Compound  Space group  System  Theory  Traction at a rigid opening displacement of 0.25 Å [GPa]  Traction at a rigid opening displacement of 0.45 Å [GPa]  Traction at a rigid opening displacement of 0.49 Å [GPa]  Traction at a rigid opening displacement of 0.65 Å [GPa]  Traction at a rigid opening displacement of 0.9 Å [GPa]  Traction at a rigid opening displacement of 1.4 Å [GPa]
Co  P63/mmc  cleavage through a sheet of Te on Co sites in the (0001) plane, 4.78 Te per nm² or 1 per 4 primitive cells of the plane, neutral cell, cut between atomic planes 1.98 Å apart  DFT-PBEsol  22.8  27.3  27.4  26.3  21.9  12.7